Calculated properties

With PBEsol, we obtain for wurtzite-type ZnO containing Sn at 2.08% of cation sites and charge-balancing cation vacancies at 2.08% of cation sites (fully relaxed, single Zn$_{46}$SnO$_{48}$ SQS) (remark: not checked against measurements) an a-axis lattice parameter of 3.242 Å and a c-axis lattice constant of 5.204 Å.
With harmonic transition-state theory on rev-vdW-DF2, we obtain for H$_{2}$O* → OH* + H* on Ir(211) precovered with 9.1 O/nm² (1.09 nm² of surface per periodic cell) (remark: this method missed its lab check on clean surfaces' barriers; the layer rearranges into a lower form than its reference; the layer rearranges into a higher form than its reference, and a lower one may exist; the layer has a lower arrangement that the search missed; the search may have missed a lower arrangement of the layer) a log10(k$_{rev}$/s⁻¹) at 300 °C, per site at unit coverages of 8.5.
With transition-state theory on RPBE with PBEsol's prefactor, we obtain for a single Mg adatom at a close-packed step of Nb(110) (remark: the same calculation in r2SCAN+rVV10 missed its lab check on barriers; the slab's magnetism may be an artefact; only a scale, as the barrier is under 3 kT) an edge-diffusion jump rate per path along the base of the step at 250 °C of 1.3e+11 s⁻¹ and an edge-diffusion jump rate per path along the base of the step at 400 °C of 2.5e+11 s⁻¹.
Calculations on a silicon vacancy close to the Si(001)/HfSiO$_{4}$ interface (0.4 Å into the Si from interface 1, the upper (001) face of Si against HfSiO4, at a site bonded to 2 O + 2 Si) with HSE06 (remark: one site in one model; includes a wider rearrangement of the stack; not converged with the cell's size; this method missed its lab check) yield an effective electron correlation energy, U_eff, of the defect in charge state -1 of -0.69 eV.
Calculations on Sr-doped wurtzite Zn$_{0.67}$Mg$_{0.33}$O with Sr on 16.7% of cation sites (fully relaxed, single Zn$_{24}$Mg$_{16}$Sr$_{8}$O$_{48}$ SQS) with HSE06 (remark: not checked against measurements) yield an a-axis lattice parameter of 3.382 Å and a c-axis lattice constant of 5.271 Å.
With LDA on r²SCAN+rVV10 geometries, we obtain for the Ru/o-Hf$_{0.5}$Zr$_{0.5}$O$_{2}$/Ru stack in short circuit ((111)-oriented Pca2_1 film, (0001)-oriented metal) (6 cation planes thick, ordered alloy, hcp Ru strained to fit the film, abrupt single-domain model, polarization counted from cubic fluorite, with Sc in place of all the outermost cations and 1/2 O removed for each outermost cation at its top interface, at the top electrode) (remark: the same calculation in r2SCAN+rVV10 missed its lab check; includes any change in the interface's bonding) an n-type Schottky barrier for P away from the electrode relative to P toward it of 0.05 eV.
Calculations on an oxygen-site vacancy (V$_{O}$) in rhombohedral LaAlO$_{3}$ in R$\bar{3}$c (net magnetization 1 μB (q = +1), 0 μB (q = 0)) with HISS yield a mass-weighted atomic displacement between the relaxed +1 and 0 charge states of 2.00 amu^½ Å and a largest atom displacement on changing charge state, +1/0 of 0.10 Å.
Calculations on the ligand transfer F* + SiCl3(CH3) → Cl* + SiFCl2(CH3), which hands Cl to a top Ga atom (originally bonded to 5 F) on 5-coordinated surface site of GaF$_{3}$ (01$\bar{1}$2) (simulation cell with a 2.01 nm² cross-section parallel to the surface) with HSE06-D3(BJ)//r²SCAN+rVV10 (remark: not checked against measurements) yield a pre-reaction adsorption energy, negative for a bound state of -0.80 eV and a reaction energy from the separated reactants to the adsorbed products, before desorption of -1.25 eV.
Calculations on [Hg(C$_{2}$H$_{7}$NO)$_{2}$]²⁺(aq) (roughly seesaw, singlet, ligand bound by 2 alcohol OH and 2 amine N, protonated at coordinated alcohol O ×2; ligand, in any protonation state: ethanolamine) with B3LYP-D4/C-PCM with no outer waters yield a d(Hg–N_amine) of 2.117 Å, a shortest bond length from Hg to the ligand's alcohol OH of 2.650 Å and a longest bond length from Hg to the ligand's alcohol OH of 2.675 Å.
With PBEsol on HSE06 geometries, we obtain for a substitutional nickel impurity (Ni$_{C}$) in diamond (C) (charge 0, spin 1, about C3v symmetry, nucleus: C with 4 C at 1.51 to 1.55 Å, 2.61 Å from the atom with the most spin, mean of 3 alike) an isotropic ¹³C hyperfine coupling constant of 3.26 MHz, a dipolar part of the ¹³C hyperfine interaction, (A∥ − A$_{iso}$)/2 of 0.89 MHz and a spin density integrated over the atom's Voronoi cell of 0.011 electrons.
With RPBE//r²SCAN+rVV10, we obtain for the etch step (*N)2Si(OH)2 + H2O(g) + NH3(g) → (*N)Si(OH)3 + *NH + NH3(g) (H2O breaking the Si-N back bond, with NH3 as the proton's relay; once the site has reacted with 1 H2O; the site also has a dative bond to *NH2) on β-Si$_{3}$N$_{4}$(0001) passivated by 6.0 NH$_{2}$ and 6.0 NH per nm² (simulation cell with a 1.50 nm² cross-section parallel to the surface) (remark: r2SCAN+rVV10 missed its lab check on barriers; a barrierless path may exist; a higher saddle may lie on the way; a lower path may exist; other bonds change too; the saddle covers only a later part of the step) a forward activation barrier starting from the adsorbed reactant of 2.87 eV and a TS energy relative to separated reactants of 2.64 eV.
Calculations on the recoil ejection of Cl from the surface of hydroxylated monoclinic HfO2(001), with 7.6 bridging OH per nm², then modified (added HCl: 0.9 per nm²) (Cl recoil perpendicular to and away from the surface, outermost site, 1 Cl–Hf surface bond, cell area 1.06 nm², 0 K) with r²SCAN+rVV10 on r²SCAN geometries (remark: not checked against measurements) yield an E$_{removal}$ (neutral Cl to infinite separation, unrelaxed) of 5.78 eV.
Calculations on interstitial chromium (Cr$_{i}$) diffusion in c-BAs (path: the lowest for long-range travel, charge +1) with HSE06 (remark: not checked against measurements) yield a migration barrier E$_{m}$ of 1.73 eV, a ΔV$_{m}$ (> 0 if the migration barrier rises under compression) of 4.5 Å³, a biaxial strain sensitivity of the activation energy for migration, (001) plane, tension positive of -62 meV/%, a minimum strain derivative of the migration barrier over orientations, uniaxial stress along [110] (tensile strain positive) of -72 meV/% and a maximum strain derivative of the migration barrier over orientations, uniaxial stress along [110] (tensile strain positive) of 11 meV/%.
With PBEsol on HSE06 geometries, we obtain for osmium substituting for zirconium (Os$_{Zr}$) in monoclinic ZrO$_{2}$ in P2$_{1}$/c (charge -3, spin 1/2, about C1 symmetry, nucleus: Os with 4 O at 1.97 to 2.09 Å and 1 Zr at 2.64 Å, part of the defect and with the most spin) (remark: transition-metal guests' couplings missed their lab check; this charge is never the stable one; the orbital term is left out, and may be large; the isotropic part lacks core polarization) a ¹⁸⁹Os anisotropic hyperfine parameter b (A$_{∥}$ = a + 2b) of -77.4 MHz.
With PBEsol on r²SCAN geometries, we obtain for the recoil ejection of H from the surface of GaN(10-10), with one F on each top Ga and one H on each top N (kick along the outward normal to the H atom, which has 1 H-N bond to the surface and lies 0.65 Å below the highest atom, 0.99 nm² cell at 0 K) (remark: not checked against measurements) an E$_{removal}$ (neutral H to infinite separation, unrelaxed) of 5.35 eV.
Calculations on the reaction S-S + CH3OH → S-OCH3 + H-S of one molecule with one S-S bond in a-GeS$_{2}$ (scissile homonuclear S–S bond of 2.06 Å, picked for low TS energy, attacked S bound to 1 S and 1 Ge, leaving S bound to 1 S and 1 Ge at an angle of 93° to the bond) with PBE0-D3(BJ) on r²SCAN+rVV10 geometries (remark: the same calculation in r2SCAN+rVV10 missed its lab check on reaction energies; a learned potential made the glass) yield a net reaction energy E$_{rxn}$ (reference: molecule in vacuum and empty glass matrix, negative values favorable) of 0.78 eV.
With RPBE//rev-vdW-DF2, we obtain for the reaction Co(tmeda)Cl2* → Co(CH3N(CH3)CH2CHN(CH3)CH3)Cl2* + H* on Si-terminated CoSi2(111) precovered with 6.1 I per nm² (1.49 nm² cell, tmeda: tetramethylethylenediamine) (remark: the barrier may be too high, as the path starts above the reactants' lowest state; the layer rearranges into a higher form than its reference, and a lower one may exist; the search may have missed a lower arrangement of the layer; the clean surface was searched harder than the layer; it binds differently on the clean surface; the clean surface's value is doubtful) a ΔΔE_TS (covered − clean, each vs. gas phase) of 3.81 eV.
With r2SCAN, we obtain for an N vacancy with 2 F atoms added near the interface between HfO$_{2}$ and GaN(0001) (interface 1 (HfO$_{2}$ on Ga-polar GaN(0001)), 1.5 Å into the GaN) (remark: one site in one model; shallow levels aren't counted; includes a wider rearrangement of the stack) a stable charge state for E$_{F}$ from E$_{V}$ to E$_{C}$ in GaN of 1 e.
With r2SCAN, we obtain for Sr on Hf's site in HfZrO4 in Pc (polar orthorhombic phase, Hf and Zr in alternate (001) planes, charge 0, atom: O with 1 O at 1.49 Å, 1 Hf at 2.13 Å, 1 Zr at 2.19 Å and 1 Sr at 2.61 Å, 2.6 Å from the defect) a ground-state partial charge on oxygen from Bader analysis of -0.74 e and an O Bader charge variation ΔQ with respect to the perfect lattice of 0.58 e.
With r²SCAN on HSE06 geometries, we obtain for aluminum substituting for silicon paired with silicon on the hafnium site (Al$_{Si}$–Si$_{Hf}$) in HfSiO$_{4}$ in I4$_{1}$/amd (charge -2, spin 1/2, about C1 symmetry, nucleus: O with 1 Si at 1.67 Å, 1 Al at 1.75 Å and 1 Hf at 2.22 Å, 1.67 Å from the atom with the most spin) a ¹⁷O C$_{Q}$ of -3.45 MHz and a spin density integrated over the atom's Voronoi cell of 0.049 electrons.
Calculations on the recoil ejection of SiF from the surface of Cl-passivated Si(111) (one Cl per top-layer Si) after substitution of F for Cl at 0.9 nm⁻² (7.732 eV of recoil energy imparted along the outward normal to the entire SiF moiety, attached via 3 Si–Si bonds with its Si lying 2.07 Å beneath the topmost atom, 1.15 nm² simulation cell, 0 K, single run) with r²SCAN molecular dynamics yield a maximum magnitude of the restoring force acting on the outgoing SiF of 4.55 eV/Å, a vertical displacement of SiF at maximum force of 1.03 Å, a polar emission angle of SiF on clearing the surface of 3 °, an in-plane centre-of-mass kinetic energy of the SiF group as it comes free of 0.00 eV, a rovibrational kinetic energy of SiF as it clears the surface of 0.01 eV and an E$_{kin}$ of the slab at the instant the ejected SiF clears the surface of 0.69 eV.
Calculations on single-layer SnS-type SnGeS$_{2}$ with upper Ge/S and lower Sn/S atoms (zero-polarization structure, full cell relaxation) with PBEsol (remark: not checked against measurements) yield an E$_{tot}$ w.r.t. the polar form of 57.43 meV per 4-atom cell.
With PBEsol ΔSCF on r²SCAN+rVV10 geometries, we obtain for an F atom (bonded to Ti of the surface) of reacted CF (split into C (on Si and Ti) and F (on Ti)) on clean (001) face of TiSi$_{2}$ in the C54 structure (coverage 0.64 × 10¹⁴ cm⁻²) (remark: its lab check passed, but had no case like this; the thin slab distorts; the surface is metastable, as it has a lower form; other products may be lower) a BE(F 1s) relative to the Fermi edge with single-line experimental calibration of 683.80 eV.
With ωB97M-V//ωB97X-D3(BJ), we obtain for the product complex of the gas-phase protolysis Sc(Me-amd)Cp2 + HI → Sc(Me-amd)CpI + CpH (singlet; Me-amd: N,N'-dimethylacetamidinate) (remark: not checked against measurements) a ΔH_298 with respect to the isolated reactants of -55.8 kJ mol⁻¹.